the aqueous conversion of [In(SO3)(H2O)5]⁺ (pentagonal bipyramidal, singlet, ligand bound by 2 O) to [In(HSO3)(OH)(H2O)4]⁺ (octahedral, singlet, ligand bound by 1 O, protonated at O), balanced by liquid water; ligand, in any protonation state: sulfite; ωB97M-V/SMD//B3LYP-D4 with no outer waters (remark: not checked against measurements); standard ΔG at 25 °C 14.7 kJ mol⁻¹
gas-phase dissociation NbO(OMe)2⁻ → NbO(OMe) + OCH3⁻; ωB97M-V//ωB97X-D3(BJ) (remark: not checked against measurements); fragmentation energy at 0 K 4.26 eV